First-principles data

formula & system & theory & remark & combined Bader charge of the atoms originally in the gas phase, with the products still adsorbed [e] \\
\hline
a-SiO$_{2}$ with Si-CH$_{3}$ species at an areal density of 4.1 nm⁻² & etch step (*O)3Si(CH3) + H2O(g) → (*O)2Si(CH3)(OH) + *OH (H2O breaking the Si-O back bond), at the Si atom initially coordinated to three O at 1.61, 1.64 and 1.66 Å and one C at 1.84 Å, breaking the 1.66 Å bond, 1.45 nm² supercell & r2SCAN+rVV10 & may include the release of crowding strain; one patch of a glass that a learned potential made; one site of one small amorphous model; charges from the smooth valence density & -0.13 \\
bare a-InGaZnO$_{4}$ & etch step SF4(g) → F (on 1 Ga) + SF3 (on 1 O) (SF4 breaking its S-F bond), simulation cell of 1.16 nm² & r2SCAN+rVV10 & one patch of a glass that a learned potential made; charges from the smooth valence density & -0.21 \\
β-Si3N4(0001) with 6.0 OH and 6.0 NH per nm² & etch step (*N)2(*NH)Si(OH) + H2O(g) → (*N)(*NH)Si(OH)2 + *NH (H2O breaking the Si-N back bond (to *N)), 1.50 nm² cell & r2SCAN+rVV10 & the surface is metastable, as it has a lower form; charges from the smooth valence density & -0.35 \\